| Compound | System | Theory | Mean Mo-Cl bond length [Å] | Mean Mo-N bond length [Å] | Shortest intermolecular H-H contact [Å] | Shortest intermolecular C-H contact [Å] | Shortest intermolecular Cl-H contact [Å] |
|---|---|---|---|---|---|---|---|
| solid Mo(C11H19N2)2(NtBu)Cl2 (C11H19N2 has SMILES CC(C)(C)c1cc(C(C)(C)C)[n-]n1) | molecular crystal, space group P21/c, 4 formula units per primitive cell, an ordered model of a disordered crystal | rev-vdW-DF2 | 2.423 | 2.026 | 2.13 | 2.72 | 2.91 |